## tetragonal IrMnRh2 (P4/mmm)
r2SCAN meta-GGA results
bandgap calculated with spin–orbit coupling (SOC): 0.00 eV

## orthorhombic Ba2ScSnTe5 (Cmc21), 119Sn Mössbauer resonance
r2SCAN+rVV10 results
Sn Mössbauer isomer shift with respect to CaSnO3 or SnO2: 2.92 mm/s
quadrupole splitting ΔE_Q of Sn: -0.93 mm/s
tin electric field gradient (V_zz): 10.0 ×10²¹ V/m²
η of the EFG at Sn: 0.87

## hexagonal NiYZn (P-62m)
r2SCAN meta-GGA results
lightness in the CIE L*a*b* color space: 79
colour parameter a*: 1
b* coordinate in CIELAB colour space: -2
CIELAB chroma C*: 2

## orthorhombic CoRhZr2 (Pmc21)
r2SCAN meta-GGA results
Zr 4d PDOS at E_F (states/eV/Zr atom): 0.50
Co 3d PDOS at E_F (states/eV/Co atom): 0.34
Rh 4d PDOS at E_F (states/eV/Rh atom): 0.16

## Ba3B6O11(OH)2 (Pc)
r2SCAN meta-GGA results
computed band-gap energy: 5.46 eV

## orthorhombic InN2Zr4 (Cmcm)
r2SCAN meta-GGA results
enthalpy of formation: -1.23 eV/atom

## Sc2MgAg6 (C2/m)
r2SCAN meta-GGA results
resistivity–mean free path product along the worst axis: 20.9 ×10⁻¹⁶ Ω m²

## orthorhombic KN7P4 (Pmn21)
r2SCAN meta-GGA results
ΔE(VB1–VB2): 0.00 eV

## orthorhombic As3BaRh5 (Cmcm)
r2SCAN meta-GGA results
electron occupation of the 4p subshell per arsenic atom: 3.5
barycentre of the filled part of the As 4p band referenced to the Fermi energy: -4.47 eV

## orthorhombic CuLi3O2 (Ibam)
r2SCAN shifted to the HSE06 gap results
absorption threshold for vertical transitions at α = 1 μm⁻¹: 3.42 eV
computed absorption onset relative to the band gap: 0.28 eV
absorption threshold for vertical transitions at α = 10 μm⁻¹: 4.58 eV
absorption coefficient at 589 nm from direct transitions: 0.00 per μm
maximum theoretical PV efficiency for a 0.5-micrometer-thick absorber (direct absorption only): 1.7 %

## orthorhombic InMg5Ni6 (Cmmm)
r2SCAN meta-GGA results
saturation magnetization: 0.12 T
spin polarization at E_F: 11 %

## tetragonal Rh2Sc3 (P4/mmm)
r2SCAN meta-GGA results
Im ε_inter at ħω = 0.5 eV: 80
Im ε_inter at ħω = 0.75 eV: 49
Im ε_inter at ħω = 1 eV: 42
Im ε_inter at ħω = 1.25 eV: 24
Im ε_inter at ħω = 1.5 eV: 16
Im ε_inter at ħω = 2 eV: 12

## monoclinic CsS3Th (C2/m)
r2SCAN+rVV10 results
cesium electric field gradient (V_zz): -11.4 ×10²¹ V/m²
η of the EFG at Cs: 0.81
magnitude of the Cs quadrupole coupling constant: 0.947 MHz
highest Cs NQR frequency: 0.189 MHz
thorium electric field gradient (V_zz): -13.3 ×10²¹ V/m²
η of the EFG at Th: 0.66

## monoclinic Ba2GeK4P4 (Cc)
r2SCAN+rVV10 shifted to the HSE06 gap results
index of refraction at 589 nm along a principal axis tilted 28° from a: 2.77
n_b(589 nm): 2.86
589 nm refractive index for polarization 30° off the c-axis: 2.90

## monoclinic CsCu2P2Rb3 (Pm)
r2SCAN + spin-orbit coupling results
spin-splitting energy ΔE (VB): 0.00 meV
conduction band spin-splitting energy: 0.00 meV

## orthorhombic Cu2Ge4Pd2Sr3 (Immm)
r2SCAN meta-GGA results
K_0: 70 GPa

## tetragonal Cr4LaN4 (I4/m)
r2SCAN meta-GGA results
real permittivity ε′ at 633 nm: 4.2
dielectric loss factor ε″ at 633 nm wavelength: 17

## RuOsSb4 (P2/m)
r2SCAN meta-GGA results
ruthenium electric field gradient (V_zz): 14.9 ×10²¹ V/m²
η of the EFG at Ru: 0.77
magnitude of the Ru quadrupole coupling constant: 166 MHz
highest Ru NQR frequency: 45.6 MHz

## triclinic C20H10Cl2N2O2 (P-1)
r2SCAN+rVV10 results
hole effective mass at 8° from [1−11]: 16 mₑ
hole eff. mass (29° from bc-plane normal): 30 mₑ
hole effective mass at 23° from [1−10]: 48 mₑ

## double perovskite CoO6Pr2Ti
HSE06 hybrid DFT results
remark: 4f moments left out
maximum absolute site-projected moment within Co spheres: 2.62 μ_B

## Li2La3CmSb2O12 (P1)
r2SCAN meta-GGA results
CBM effective mass: 1.70 mₑ

## TmMn6Ge6 (P6/mmm)
r2SCAN meta-GGA results
elastic constant C11: 272 GPa
elastic constant C12: 65.6 GPa
elastic constant C13: 58.2 GPa
elastic constant C33: 322 GPa
elastic constant C44: 85.1 GPa

## rhombohedral Ag2Br6Cs2Mn (R-3m)
r2SCAN+U+rVV10 results
electron density-of-states effective mass: 0.29 mₑ
conduction-band effective DOS at 300 K: 3.9e+18 cm⁻³
energy difference from the first conduction band to the next with the same spin: 1.12 eV
m_h: 1.3 mₑ
hole density-of-states effective mass: 2.4 mₑ
effective density of states in the valence band at 300 K: 9.1e+19 cm⁻³

## trigonal Co2La6Pt (P-31m)
r2SCAN+rVV10 results
Im ε_inter at ħω = 0.5 eV: 62
Im ε_inter at ħω = 0.75 eV: 43
Im ε_inter at ħω = 1 eV: 39
Im ε_inter at ħω = 1.25 eV: 34
Im ε_inter at ħω = 1.5 eV: 24
Im ε_inter at ħω = 2 eV: 14